| Formula | Symmetry | Case | Functional | Average displacement of first-nearest-neighbor atoms away from the defect site [Å] | max. displacement of host atoms [Å] |
|---|---|---|---|---|---|
| In4GaAl3P8 | Cm | neutral In vacancy (site 3 of 3), 32-atom cell | r2SCAN meta-GGA | -0.783 | 2.374 |
| trigonal As2Sb2TiZr3 | P3m1, #156 | point defect Ti_Sb^0 (next to 3 Ti and 3 Zr), cell size N_atoms = 32 | r2SCAN meta-GGA | 0.116 | 0.336 |